Simulation summary

We ran r²SCAN on the Ni4Pt5 (211) surface (I4/mmm) and found that its work function φ is 4.82 eV. When the La3N2 (10-12) surface (P-3m1) is calculated with r²SCAN+rVV10, the work function φ is 2.64 eV.